formula  system  theory  remark  result
perovskite SrHfO3 with 2 Al substituting for Hf and 1 O vacancy per 8 formula units  lowest arrangement found, stress-free, space group Amm2, pseudocubic axes a ≤ b ≤ c, single domain at 0 K and fixed strain  r2SCAN+rVV10 with PBEsol's Born charges and ε∞  this method missed its lab check  avg. static dielectric constant κ 24.9; ε_s along a 23.5; static relative permittivity along the b axis 23.5; static permittivity parallel to the c axis 27.6
perovskite phase of BaSnO3  (001) film at -1% biaxial strain, space group I4/mcm, pseudocubic axes a ≤ b, single domain at 0 K and fixed strain  GGA-PBEsol  not checked against measurements; functionals give different space groups  avg. static dielectric constant κ 19.8; static out-of-plane permittivity 21.4; ε_s along a 19.1; static relative permittivity along the b axis 19.1; static permittivity parallel to the c axis 21.4
polar orthorhombic (Pca21) Hf0.5Zr0.5O2 with Y on 6.25% of the cation sites and compensating vacancies on 1.56% of the O sites  (111) film at +3% biaxial strain, one quasi-random Hf15Zr15Y2O63 cell  r²SCAN  not checked against measurements; the polar phase is strongly distorted  direction-averaged clamped-strain static permittivity 32.0; static dielectric constant normal to the film at fixed strain 30.7; tr(ε_∞)/3 4.76; clamped static relative permittivity along a (long axis) 21.7; static dielectric constant along b at fixed strain 32.8; ε_c at fixed strain (static, polar axis) 41.4
rutile TiO2 with 1 Al for Ti and 1 Ta for Ti in 8 formula units  lowest arrangement found, (101) film clamped to the lattice of IrO2, space group P1, the ideal rutile cell's axes, single domain at 0 K and fixed strain  DFT-LDA  the same calculation in r2SCAN+rVV10 missed its lab check; for one orientation of the dopants; undoped rutile TiO2 comes out much too soft  avg. static dielectric constant κ 103; static out-of-plane permittivity 102; ε_s along a 126; static relative permittivity along the b axis 95.4; static permittivity parallel to the c axis 86.9